Simulation summary

clean NiSi(010) (Pnma setting, b the shortest axis), surface Ni atom (bonded to 4 Si, and to S of the adsorbate; 0.2 Å above the adsorbate-free surface's top heavy atom) beside intact adsorbed EtSH, adsorbate coverage of 0.89 per nm² by RPBE ΔSCF on r2SCAN+rVV10 geometries (remark: its lab check passed, but had no case like this; the thin slab distorts; the surface is metastable, as it has a lower form; at best metastable, as a reacted form is lower) → Ni 2p3/2 binding energy shift relative to the substrate peak -0.63 eV